With vdW-DF2, we obtain for MoO2Cl2 on H-precovered Co(0001) at one monolayer, H in fcc hollows (coverage 1.19 per nm², intact) (remark: not checked against measurements) a binding energy to the surface (negative if bound) of -0.39 eV.

Calculations on the CH3CH2CH2CH3 adsorbate on the N/Ti-terminated TiN(100) facet with detailed balance with unit sticking on rev-vdW-DF2 (remark: this method missed its lab check on binding energies) yield a log10 of the thermal desorption rate constant k_des in s⁻¹ at 200 °C of 11.5, a log10 of the thermal desorption rate constant k_des in s⁻¹ at 300 °C of 12.2 and a log10 of the thermal desorption rate constant k_des in s⁻¹ at 400 °C of 12.6.

Calculations on the reaction CH3* + H* → CH4(g) (recombinative desorption) at an atom of a step's edge and the lower terrace's nearest (Si-CH3 and C-H) on otherwise H-covered 4H-SiC(000-1) with bilayer steps (2.62 nm² cell) with HSE06-D3(BJ)//r²SCAN+rVV10 (remark: not checked against measurements; a state with two lone dangling bonds may have a lower, spin-polarized form) yield an energy change of reaction, final state = separated products of 3.44 eV, a reaction energy to the adsorbed products, before desorption of 3.19 eV and a desorption energy of the volatile product of 0.25 eV.

With TASK on r²SCAN geometries, we obtain for Zn-site-doped ZnO (P63mc, [Si]/([Si]+[Zn]) = 2.78%, N_Si = 1.2×10²¹ cm⁻³) (periodic array of neutral dopants, at the undoped r2SCAN lattice, no spin-orbit coupling) (remark: the same calculation in HSE06 missed its lab check) a calculated dopant-induced band-gap change ΔE_g between host-derived band edges of -0.182 eV.

With LAK on r²SCAN geometries, we obtain for Bi-doped SiGe (F-43m, 8.7×10²⁰ cm⁻³, 3.7% of Si sites substituted) (ordered alloy, periodic array of neutral dopants, at the undoped r2SCAN lattice, no spin-orbit coupling) (remark: the same calculation in HSE06 missed its lab check) a calculated dopant-induced band-gap change ΔE_g between host-derived band edges of -0.072 eV.

Calculations on an interstitial Pt atom (Pt(i)) in anatase titanium(IV) oxide [I41/amd] with DD-RSH-CAM (remark: this charge state isn't settled) yield a Pt–O nearest-neighbour bond length for charge +5 of 1.88 Å, a Pt–O nearest-neighbour bond length for charge +4 of 1.95 Å and a Pt–O nearest-neighbour bond length for charge +2 of 2.00 Å.

Calculations on a C atom (in CF2; bonded to 2 F, and to O and Si of the surface) of reacted CF2 (turned into CHF2O (with OH from the slab, on Si)) on (0001) face of low quartz (α-SiO2), terminated by geminal silanols at 9.7 per nm² (coverage 0.70 per nm²) with r²SCAN ΔSCF on r²SCAN+rVV10 geometries (remark: its lab check passed, but had no case like this; other products may be lower) yield a C 1s core-electron binding energy (CEBE) from the adsorbate-free substrate's vacuum level on a scale anchored to one measured line of 295.98 eV.

Calculations on gaseous Co(acac)2 (acac: acetylacetonate) with ωB97M-V//ωB97X-D3(BJ) yield a 2S + 1 of the lowest-energy spin state of 4.

With r²SCAN+rVV10, we obtain for a slab model of the monoclinic ZrO2 (011) surface (P21/c, free-standing, 8 cation layers) (with 3 × (O replaced by 2 F) on each face per 38 Å² cell) (remark: not checked against measurements; the k-mesh can miss a band edge) a mean IE of the two faces of 9.76 eV, an electron affinity averaged over both surfaces of 5.17 eV and a calculated bandgap (counting any surface states) of 4.59 eV.

Calculations on Pt_3 adsorbed on pristine β-Si3N4(0001) (lowest form found, unreacted with the surface) with r²SCAN+rVV10 (remark: this method missed its lab check; a much lower form may have been missed; the surface is metastable, as it has a lower form) yield an E_b = [n E_adatom/slab − E_cluster/slab − (n − 1) E_slab]/n of 0.29 eV, an E_detach (one atom to an isolated adatom) of 0.41 eV, a formation energy per atom relative to the bulk metal of 0.23 eV and an energy released per atom on forming the adsorbed cluster from free gas-phase atoms (positive if exothermic) of 5.88 eV.

Calculations on Si at an Ta site in a-Ta4N5 (mean over sites) with RPBE on r²SCAN geometries (remark: not checked against measurements; a learned potential made the glass) yield a substitution energy relative to bulk Si and bulk Ta of 1.07 eV.

Calculations on an isolated Sc⁰–Ag⁰ atom pair (lowest electronic state found, head-on collision, by centre-of-mass energy) with scalar-relativistic MP2 (remark: not checked against measurements) yield a r_min(E = 1000 eV) of 0.596 Å and a r_min(E = 3000 eV) of 0.408 Å.

Calculations on CuBr(g) + e⁻ → Cu(g) + Br⁻(g) with PBE0-D3(BJ)//ωB97X-D3(BJ) (remark: not checked against measurements) yield a thermodynamic threshold energy at 0 K of -0.06 eV.

Calculations on gaseous P(OH)2 (name: dihydroxophosphorus) with ωB97M-V//ωB97X-D3(BJ) yield a ΔE for cation relaxation from the neutral equilibrium structure of -0.52 eV.

Calculations on Si-terminated HfSi(210) (lattice constants b < c < a) with adsorbed SiH2Br2 with detailed balance with unit sticking on rev-vdW-DF2 (remark: this method missed its lab check on binding energies; some starts fell apart, so it may be short-lived) yield a log10 of the thermal desorption rate constant k_des in s⁻¹ at 200 °C of -4.3, a log10 of the thermal desorption rate constant k_des in s⁻¹ at 300 °C of -0.7 and a log10 of the thermal desorption rate constant k_des in s⁻¹ at 400 °C of 1.8.

With r²SCAN+rVV10, we obtain for the reaction Si-H + HF → Si-F + H2 of one molecule with one Si-H bond in a-SiN:H with 20 at.% H (Si44N62H26 model) (at one 1.48 Å bond picked for a low transition state, with the attacked Si bonded to H at 1.48, N at 1.71, N at 1.76 and N at 1.79 Å, and the leaving H to 1 Si, in the product) (remark: the glass is a bond-switching model) a Bader charge on the attacked Si atom of 3.13 e and a net Bader charge on the reacting molecule's F of -0.87 e.

With HISS, we obtain for N on O's site in amorphous In-Ga-Zn oxide (In:Ga:Zn = 2:1:1) (at an O site originally bonded to In at 2.02 Å, In at 2.06 Å, In at 2.12 Å, Fermi level at the conduction band minimum, against ½N2 and ½O2) (remark: a learned potential made the glass; not checked against measurements, and a related check on crystals missed; one site in one model) a formation energy at charge +1 of 5.75 eV and a formation energy at charge -1 of 4.02 eV.

With ωB97M-V//r²SCAN+rVV10, we obtain for the etch reaction SnF4(s) + NH3(g) → SnF4(NH3)(g) of crystalline SnF4 [I4/mmm] (remark: only r2SCAN+rVV10 has a lab check's verdict) an overall reaction energy, normalized per atom removed of 0.67 eV.

Calculations on the reaction Ru(tmm)(CO)3 → C7H5O3Ru* + H* (by C-H scission; Ru(tmm)(CO)3 = tricarbonyl(trimethylenemethane)ruthenium) at a full inhibitor layer of trimethylamine (bound by NMe3 → C3H8N* + ½ H2; 3.2 per nm²) on bare Ru(0001) (1.57 nm² cell, gas at 10 Pa) with transition-state theory on optB88-vdW//r²SCAN+rVV10 (remark: not checked against measurements; assumes that the H is carried off; with estimated vibrations) yield a log10 of the site-normalized net reaction rate in s⁻¹ at 150 °C, with competing channels neglected of -10.1, a log10 of the site-normalized net reaction rate in s⁻¹ at 250 °C, with competing channels neglected of -8.5 and a log10 of the site-normalized net reaction rate in s⁻¹ at 350 °C, with competing channels neglected of -7.3.

With B2GP-PLYP-D3(BJ)//ωB97X-D3(BJ), we obtain for gaseous Cd(OH)2 (name: dihydroxocadmium) (remark: not checked against measurements) a vertical ionisation energy (VIE) of 10.78 eV, an AIE of 10.40 eV, a vertical electron affinity (VEA) of 0.16 eV, an EA (adiabatic) of 0.67 eV and an anion vertical detachment energy of 1.53 eV.

Calculations on W on In's site in InGaZnO4 [P2/m] (Ga and Zn ordered in rows, charge +3, on the In site with 6 O at 2.15 to 2.21 Å) with DFT (r2SCAN) (remark: such values missed their lab check) yield an initial-state ΔBE(O 1s) w.r.t. perfect crystal (one atom at r = 1.9 Å from defect center, 3rd highest value of 3 site types at this r) of 1.56 eV, an O 1s BE(defective) − BE(pristine), initial state only, single atom, 2nd highest value of 3 kinds of site at 1.9 Å from the defect centre of 1.73 eV, an initial-state ΔE_B(O 1s), defective minus perfect crystal, for a single atom 1.9 Å from the defect centre (highest signed value of 3 site types there) of 1.82 eV, an initial-state ΔBE(O 1s) w.r.t. perfect crystal (one atom at r = 2.0 Å from defect center, 3rd highest value of 3 site types at this r) of 1.25 eV, an O 1s BE(defective) − BE(pristine), initial state only, single atom, 2nd highest value of 3 kinds of site at 2.0 Å from the defect centre of 1.41 eV and an initial-state ΔE_B(O 1s), defective minus perfect crystal, for a single atom 2.0 Å from the defect centre (highest signed value of 3 site types there) of 1.47 eV.

With ωB97M-V//ωB97X-D3(BJ), we obtain for gaseous ZrCl3(NMe3) (name: trichloro(trimethylamine)zirconium) (remark: not checked against measurements; a ground state's spin is unsure) an EA (adiabatic) of 0.63 eV.

With PBE0-D3(BJ), we obtain for the gas-phase reaction HfCl3(NEt2) → HfHCl3 + EtN=CHMe (remark: not checked against measurements; the saddle lies below the separated products) a ΔH‡ (298 K), one step of 169.8 kJ/mol and a one-step entropy change on activation at 298 K and 1 bar of -14 J/(mol K).

With rev-vdW-DF2//r²SCAN+rVV10, we obtain for clean alpha-phase MoO3(010) substrate after TiCl4 adsorption (coverage 0.77 per nm², intact) (remark: not checked against measurements) a binding energy to the surface (negative if bound) of -0.28 eV.

Calculations on one HF molecule in amorphous hydrogenated silicon with 10 at.% hydrogen content (simulated as H12Si108) (at one cell's bottleneck, in a ring of 10 Si atoms, centred 2.08 Å from the nearest atom of the undisturbed glass, closest contact H to Si 2.29 Å, at the transition state) with r²SCAN+rVV10 (remark: a learned potential made the glass; for the intact gas, which may also react with the glass) yield a net charge of the molecule from Bader analysis of -0.16 e, a molecular bond length d of 0.974 Å, a largest single-atom displacement of the glass network of 0.25 Å and a strain energy stored in the glass of 0.76 eV.

Calculations on a C atom (in C4F5; bonded to 2 F and C; 1.1 Å above the adsorbate-free surface's top heavy atom) of reacted hexafluorobutadiene (split into C4F5 (on Si) and F (on Si)) on Si(100)-2×1 surface saturated with H–Si–Si–OH dimers, all oriented the same way within a row (coverage 0.85 per nm²) with PBEsol ΔSCF on r²SCAN+rVV10 geometries (remark: its lab check passed, but had no case like this; other products may be lower; less sure, as electrons probably drifted into a level that the hole pulls down) yield a C 1s core-electron binding energy (CEBE) from the adsorbate-free substrate's vacuum level on a scale anchored to one measured line of 293.52 eV.

Calculations on an interstitial O2 molecule in amorphous In-Ga-Zn oxide (In:Ga:Zn = 3:1:1) (at a site beside a void where it rests at charge 0 as a triplet O2 molecule, with O bonded to no metal, and O bonded to no metal) with DD-PBE0 (remark: a learned potential made the glass; not checked against measurements, and a related check on crystals missed; one site in one model) yield a (0/-2) CTL below the CBM of 0.50 eV, a (0/-1) CTL below the CBM of 0.77 eV and a (-1/-2) CTL below the CBM of 0.23 eV.

Calculations on the reaction H* + H* → H2(g) (recombinative desorption) at the two atoms of one dimer (Si-H and Sn-H) on H-covered Si(001)-2×1 (2.36 nm² cell) with r²SCAN+rVV10 (remark: not checked against measurements; the surface rearranged as it relaxed) yield an energy change of reaction, final state = separated products of 1.50 eV, a reaction energy to the adsorbed products, before desorption of 1.43 eV and a desorption energy of the volatile product of 0.06 eV.

Calculations on wurtzite GaN doped with 16.7% Y on the cation sites ((0001) film at +3% biaxial strain, one quasi-random Ga40Y8N48 cell) with DFT (LDA) (remark: not checked against measurements) yield a lattice constant a of 3.355 Å and a cell length c of 5.076 Å.

With PBE0-D3(BJ)//ωB97X-D3(BJ), we obtain for the gas-phase dissociative ionization e⁻ + NiCpF → NiF⁺ + Cp + 2 e⁻ (remark: not checked against measurements) a thermodynamic threshold energy at 0 K of 12.81 eV.

With PW6B95-D3(BJ)//ωB97X-D3(BJ), we obtain for the gas-phase oxidative addition Pt(CH3)2 + N2H4 → Pt(CH3)2(NH2)2 (remark: the same calculation in ωB97M-V missed its lab check on transition metals' reaction enthalpies) a ΔH_rxn at 298 K of -104.3 kJ/mol.

Calculations on a Sb atom occupying an Al lattice site (Sb(Al)) in corundum (aluminium oxide) (charge -2, Sb relaxed off the site, no free-carrier scattering, 1e20 defects/cm³, averaged over directions) with r²SCAN + T-matrix and Boltzmann transport (remark: this method missed its lab check on dopants that give free carriers; the defect's scattering is probably a little low; may not be converged in the phonon mesh; the change in the bonds probably reaches beyond the atoms calculated) yield a suppression of the phonon thermal conductivity at 300 K of 40 % and an additional thermal resistivity at 300 K of 17 m K/kW.